When the Sc-Pd-In compound ScPdIn [No. 189] is calculated with r2SCAN, the mean Bader charge (Sc) is 1.58 e, the mean Bader charge (Pd) is -1.38 e and the mean Bader charge (In) is -0.20 e.

When the Sc-Pt-Cu compound Sc2Pt3Cu4 [No. 12] is calculated with r2SCAN, the mean Bader charge (Sc) is 1.64 e, the mean Bader charge (Pt) is -1.02 e and the mean Bader charge (Cu) is -0.05 e.

We ran r2SCAN on the strontium silver fluoride SrAgF6 [No. 166] and found that its mean Bader charge (Ag) is 1.77 e, its mean Bader charge (Sr) is 1.78 e and its mean Bader charge (F) is -0.59 e.

We ran r2SCAN+rVV10 on C12H30Cl2N2NiO6 [P-1] and found that its mean Bader charge (N) is -1.07 e, its mean Bader charge (H) is 0.16 e, its mean Bader charge (Ni) is 1.27 e, its mean Bader charge (C) is 0.39 e, its mean Bader charge (O) is -1.18 e and its mean Bader charge (Cl) is -0.74 e.

We ran r2SCAN on Pd6Sb2As [No. 189] and found that its mean Bader charge (Pd) is -0.17 e, its mean Bader charge (Sb) is 0.49 e and its mean Bader charge (As) is 0.05 e.

We ran r2SCAN on the In-Bi compound In5Bi [No. 12] and found that its mean Bader charge (In) is 0.05 e and its mean Bader charge (Bi) is -0.26 e.

We ran r2SCAN on alpha-MgPd3 [No. 139] and found that its mean Bader charge (Mg) is 1.62 e and its mean Bader charge (Pd) is -0.54 e.

We ran r2SCAN on the manganese palladium arsenide MnPd6As [No. 123] and found that its mean Bader charge (Mn) is 0.97 e, its mean Bader charge (Pd) is -0.19 e and its mean Bader charge (As) is 0.19 e.

When the Mn-Ir-Ga compound MnIr2Ga8 [No. 12] is calculated with r2SCAN, the mean Bader charge (Mn) is 0.02 e, the mean Bader charge (Ir) is -1.39 e and the mean Bader charge (Ga) is 0.34 e.

When the Ti-Co-Ir compound TiCoIr2 [No. 123] is calculated with r2SCAN, the mean Bader charge (Ti) is 1.59 e, the mean Bader charge (Co) is 0.20 e and the mean Bader charge (Ir) is -0.90 e.

We ran r2SCAN+rVV10 on lanthanum diantimonide [No. 14] and found that its mean Bader charge (La) is 1.53 e and its mean Bader charge (Sb) is -0.76 e.

When Nb4Ir5Zn [P4/mmm] is calculated with r2SCAN, the mean Bader charge (Nb) is 1.28 e, the mean Bader charge (Ir) is -1.13 e and the mean Bader charge (Zn) is 0.53 e.

We ran r2SCAN on the Ag-Ga-Al compound AgGa2Al9 [No. 123] and found that its mean Bader charge (Ag) is -0.83 e, its mean Bader charge (Ga) is -0.54 e and its mean Bader charge (Al) is 0.21 e.

We ran r2SCAN on the Hf-Pd-Cu compound Hf6PdCu [No. 139] and found that its mean Bader charge (Hf) is 0.45 e, its mean Bader charge (Pd) is -1.61 e and its mean Bader charge (Cu) is -1.08 e.

When Mg4PdAg [F-43m] is calculated with r2SCAN, the mean Bader charge (Mg) is 1.42 e, the mean Bader charge (Pd) is -3.26 e and the mean Bader charge (Ag) is -2.42 e.

When the neodymium thorium sulfide Nd2ThS5 [No. 62] is calculated with r2SCAN, the mean Bader charge (Nd) is 1.98 e, the mean Bader charge (Th) is 2.37 e and the mean Bader charge (S) is -1.27 e.

We ran r2SCAN on the magnesium chromium hydride Mg3CrH7 [No. 63] and found that its mean Bader charge (Mg) is 1.65 e, its mean Bader charge (Cr) is 0.36 e and its mean Bader charge (H) is -0.76 e.

We ran r2SCAN on the Ti-Nb-In compound TiNbIn [No. 194] and found that its mean Bader charge (Ti) is 1.04 e, its mean Bader charge (Nb) is 0.07 e and its mean Bader charge (In) is -1.11 e.

When La3CoBi [Pm] is calculated with r2SCAN+rVV10, the mean Bader charge (La) is 1.02 e, the mean Bader charge (Co) is -1.36 e and the mean Bader charge (Bi) is -1.71 e.

We ran r2SCAN on BaAg9Zn3 [C2/m] and found that its mean Bader charge (Ba) is 1.28 e, its mean Bader charge (Ag) is -0.20 e and its mean Bader charge (Zn) is 0.17 e.

When the Ba-Pd-Zn-Ga compound Ba2Pd4Zn3Ga [No. 115] is calculated with r2SCAN, the mean Bader charge (Ba) is 1.27 e, the mean Bader charge (Pd) is -0.80 e, the mean Bader charge (Zn) is 0.15 e and the mean Bader charge (Ga) is 0.22 e.

We ran r2SCAN on the Ca-Hf-Ir compound CaHfIr2 [No. 123] and found that its mean Bader charge (Ca) is 1.31 e, its mean Bader charge (Hf) is 1.83 e and its mean Bader charge (Ir) is -1.57 e.

When the Ba-Mg-In compound BaMgIn [No. 62] is calculated with r2SCAN, the mean Bader charge (Ba) is 1.12 e, the mean Bader charge (Mg) is 1.06 e and the mean Bader charge (In) is -2.18 e.

We ran r2SCAN on the lithium manganese sulfide Li14Mn2S9 [No. 147] and found that its mean Bader charge (Li) is 0.88 e, its mean Bader charge (Mn) is 1.13 e and its mean Bader charge (S) is -1.63 e.